First-principles data

Q: What does r2SCAN+rVV10 give for cubic ZrRh3(100) with a tetragonal In(101) overlayer, coincidence cell 2?
A: The interfacial work of separation is 3.54 J/m2, the shortest distance across the interface is 2.63 angstrom and the contact potential difference Φ(In) − Φ(ZrRh3) is -0.757 eV.

Task: estimate the r2SCAN+rVV10 result for Fd-3m MgSc2S4(100) on Pm-3m SrTiO3(100).
Answer: interfacial work of separation 1.17 J/m2, shortest distance across the interface 2.14 angstrom and interface dipole (ID) 1.97 eV

Q: What does r2SCAN+rVV10 give for rhombohedral LaSb5O12(10-14) with an orthorhombic ThS2(011) overlayer?
A: The interfacial work of separation is 1.52 J/m2, the shortest distance across the interface is 2.15 angstrom and the interface dipole (ID) is 0.963 eV.

Q: What does r2SCAN+rVV10 give for bilayer VAgP2Se6 (remark: this method failed a lab check: work of separation)?
A: The work of adhesion is 0.262 J/m2.